Simulation summary

DD-PBE0 on HSE06 geometries predicts that F on O's site next to La on Zr's site in HfZrO4 (Pc) (polar orthorhombic phase, Hf and Zr in alternate (001) planes, charge -1, spin 1/2, on the O site with 1 Hf and 2 Zr at a mean 2.11 Å, about C1 symmetry, nucleus: O with 2 Hf at 2.13 to 2.19 Å and 2 Zr at 2.14 to 2.17 Å, 2.17 Å from the atom with the most spin) (remark: this charge is never the stable one) has a ¹⁷O A_iso of -1.83 MHz, an anisotropic ¹⁷O hyperfine coupling constant b (A∥ = a + 2b) of -6.49 MHz, a quadrupolar coupling constant χ of oxygen-17 of -0.84 MHz and a ∫(ρ↑ − ρ↓) dV over the atom's Voronoi cell of 0.077 electrons.
r²SCAN on HSE06 geometries gives Si on Hf's site next to Zr on Hf's site in monoclinic HfO2 (P21/c) (charge -1, spin 1/2, about C1 symmetry, nucleus: O with 3 Hf at 2.07 to 2.13 Å, 2.75 Å from the atom with the most spin) (remark: in a test radical the isotropic part was over 25% off the all-electron value) a ¹⁷O A_iso of -49.7 MHz and an anisotropic ¹⁷O hyperfine coupling constant b (A∥ = a + 2b) of -4.83 MHz.
DD-PBE0 on HSE06 geometries predicts that a complex of a calcium dopant on an yttrium site and a zirconium dopant on an yttrium site in cubic Y2O3 (charge -1, spin 1/2, on the Y site with 6 O at a mean 2.28 Å and the Y site with 6 O at a mean 2.28 Å, about C1 symmetry, nucleus: O with 1 Zr at 2.15 Å and 3 Y at 2.25 to 2.32 Å, 2.15 Å from the atom with the most spin) has a ¹⁷O A_iso of -11.2 MHz, an anisotropic ¹⁷O hyperfine coupling constant b (A∥ = a + 2b) of -4.64 MHz, a quadrupolar coupling constant χ of oxygen-17 of -1.37 MHz and a ∫(ρ↑ − ρ↓) dV over the atom's Voronoi cell of 0.079 electrons.
DD-PBE0 on HSE06 geometries gives a molybdenum dopant on a zirconium site in monoclinic ZrO2 (charge -1, spin 3/2, about C1 symmetry, nucleus: O with 3 Zr at 2.09 to 2.16 Å, 2.73 Å from the atom with the most spin) a ¹⁷O A_iso of -10.8 MHz, an anisotropic ¹⁷O hyperfine coupling constant b (A∥ = a + 2b) of -1.65 MHz, a quadrupolar coupling constant χ of oxygen-17 of 1.59 MHz and a ∫(ρ↑ − ρ↓) dV over the atom's Voronoi cell of 0.047 electrons.